| Crystal | Space group | Case | Functional | Remark | Result |
|---|---|---|---|---|---|
| TaTiC2 | P4/mmm | +2.4% uniaxial strain along [100] | PET-OMat-S (machine-learned potential) | - | energy relative to the unstrained cell 8.120 meV/atom; uniaxial stress, positive in tension 10.11 GPa |
| ordered Mg0.5Cd0.5Se0.75Te0.25 | Cm, #8 | +2.4% equibiaxial strain in (001) | PBE+D3(BJ) | - | energy relative to the unstrained cell 4.912 meV/atom; mean in-plane stress, positive in tension 1.147 GPa |
| HfSnS2Se2 | - | sheet, -3% uniaxial strain in its plane, at right angles to a shortest lattice vector | GGA-PBEsol | - | energy relative to the unstrained cell 6.184 meV/atom; uniaxial stress, positive in tension -1.411 N/m |
| In7Te10 | R32, #155 | +2.4% equibiaxial strain in (11-20) | GGA-PBEsol | - | energy relative to the unstrained cell 4.417 meV/atom; mean in-plane stress, positive in tension 0.786 GPa |
| Zn3SSe2 | I-4m2, #119 | -1% [001] uniaxial strain | Stillinger-Weber (force field) | - | energy relative to the unstrained cell 0.467 meV/atom; uniaxial stress, positive in tension -0.685 GPa |
| Ni3Al5 | P4/mmm, #123 | -2% equibiaxial strain in (001) | PET-MAD-S 1.6 (machine-learned potential) | - | energy relative to the unstrained cell 2.685 meV/atom; mean in-plane stress, positive in tension -1.881 GPa |
| Al4HfZrC5 | R3m | +1.2% biaxial strain in the (0001) plane | PET-OMat-S (machine-learned potential) | - | energy relative to the unstrained cell 4.744 meV/atom; mean in-plane stress, positive in tension 5.132 GPa |
| GaSe | - | isolated sheet, uniaxially strained in-plane by +1.5%, normal to a shortest lattice vector | MACE-MPA-0 (machine-learned potential) | - | energy relative to the unstrained cell 1.393 meV/atom; uniaxial stress, positive in tension 0.940 N/m |
| ordered InP0.5As0.5 | P3m1, #156 | -1% [0001] uniaxial strain | GGA-PBEsol | - | energy relative to the unstrained cell 0.872 meV/atom; uniaxial stress, positive in tension -1.036 GPa |
| ordered Ge0.5Si0.5O2 | I-4, #82 | -3% equibiaxial strain in (001) | PBE0 | doubtful: it includes the strain energy of another functional's geometry | energy relative to the unstrained cell 6.887 meV/atom |
| ordered Hg0.25Zn0.75S | P-4m2, #115 | -2.4% equibiaxial strain in (001) | GGA-PBEsol | - | energy relative to the unstrained cell 6.004 meV/atom; mean in-plane stress, positive in tension -1.986 GPa |
| FeB-type TiSi | Pnma | +3% biaxial strain in the (010) plane | MACE-MPA-0 (machine-learned potential) | - | energy relative to the unstrained cell 19.25 meV/atom; mean in-plane stress, positive in tension 6.555 GPa |
| MoGeSi | I4mm, #107 | +2.4% equibiaxial strain in (110) | MACE-MPA-0 (machine-learned potential) | - | energy relative to the unstrained cell 21.85 meV/atom; mean in-plane stress, positive in tension 9.388 GPa |
| CuAl3 | R-3m, #166 | +1.5% equibiaxial strain in (11-20) | PET-OMat-S (machine-learned potential) | - | energy relative to the unstrained cell 2.552 meV/atom; mean in-plane stress, positive in tension 1.887 GPa |
| Ag6SnSb | Pmm2, #25 | +2% equibiaxial strain in (001) | GGA-PBE | doubtful | energy relative to the unstrained cell 4.628 meV/atom |
| Pb2ZrTiO6 | P4mm | -2.4% biaxial strain in the (001) plane | LDA | - | energy relative to the unstrained cell 8.917 meV/atom; mean in-plane stress, positive in tension -4.165 GPa |
| Zn2SSe | P3m1 | +1.2% biaxial strain in the (0001) plane | GGA-PBEsol | - | energy relative to the unstrained cell 2.338 meV/atom; mean in-plane stress, positive in tension 1.645 GPa |
| NaCuSe | P4/nmm | -1% uniaxial strain along [110] | GGA-PBEsol | - | energy relative to the unstrained cell 0.288 meV/atom; uniaxial stress, positive in tension -0.448 GPa |
| Hf2SnGeO8 | Immm | -2.4% uniaxial strain along [100] | SevenNet-l3i5+D3(BJ) (machine-learned potential) | - | energy relative to the unstrained cell 7.222 meV/atom; uniaxial stress, positive in tension -8.249 GPa |
| Ti6ZnSn | P-6m2, #187 | +0.5% equibiaxial strain in (11-20) | GGA-PBE | - | energy relative to the unstrained cell 0.512 meV/atom; mean in-plane stress, positive in tension 0.980 GPa |
| Li3Cu4NbO8 | C2/m, #12 | +1.2% [001] uniaxial strain | MACE-MPA-0 (machine-learned potential) | - | energy relative to the unstrained cell 0.645 meV/atom; uniaxial stress, positive in tension 1.682 GPa |
| Sb2SeTe2 | R3m, #160 | under uniaxial strain of +2% in the [11-20] direction, other dimensions fixed | r²SCAN+D3(BJ) | - | energy relative to the unstrained cell 2.889 meV/atom; uniaxial stress, positive in tension 1.513 GPa |
| Au2CuSn3 | Cm, #8 | -3% equibiaxial strain in (010) | PET-OMat-S (machine-learned potential) | - | energy relative to the unstrained cell 13.91 meV/atom; mean in-plane stress, positive in tension -3.306 GPa |
| HgZn2Sn3P6 | P-4m2 | +2% biaxial strain in the (110) plane, other dimensions held | PW91 | - | energy relative to the unstrained cell 7.931 meV/atom; mean in-plane stress, positive in tension 2.495 GPa |
| LuGaO3 | P63/mmc, #194 | -1.6% equibiaxial strain in (11-20) | PET-MAD-S 1.6 (machine-learned potential) | - | energy relative to the unstrained cell 5.364 meV/atom; mean in-plane stress, positive in tension -4.489 GPa |
| HfTiSi4 | Amm2 | -3% biaxial strain in the (001) plane | PET-OMat-S (machine-learned potential) | - | energy relative to the unstrained cell 26.95 meV/atom; mean in-plane stress, positive in tension -9.688 GPa |
| TiVO4 | I-4m2, #119 | +3.6% (001) biaxial strain, out-of-plane dimension fixed | PET-OMat-S (machine-learned potential) | - | energy relative to the unstrained cell 35.77 meV/atom; mean in-plane stress, positive in tension 12.41 GPa |
| B1 NaCl | - | +1.5% [111] uniaxial strain | PET-OMat-S (machine-learned potential) | - | energy relative to the unstrained cell 0.540 meV/atom; uniaxial stress, positive in tension 0.490 GPa |
| half-Heusler TiCoSb | F-43m, #216 | -2.4% equibiaxial strain in (111) | PET-OMat-S (machine-learned potential) | - | energy relative to the unstrained cell 15.42 meV/atom; mean in-plane stress, positive in tension -6.297 GPa |
| low quartz (SiO2) | - | -4.5% equibiaxial strain in (0001) | non-SCC DFTB (tight binding) | - | energy relative to the unstrained cell 13.27 meV/atom; mean in-plane stress, positive in tension -4.234 GPa |
| δ-MoN | P63mc, #186 | -1% [0001] uniaxial strain | r²SCAN | - | energy relative to the unstrained cell 2.086 meV/atom; uniaxial stress, positive in tension -6.114 GPa |
| Sn3C2Ge | P63mc | -0.75% biaxial strain in the (0001) plane | PET-OMat-S (machine-learned potential) | - | energy relative to the unstrained cell 0.664 meV/atom; mean in-plane stress, positive in tension -0.671 GPa |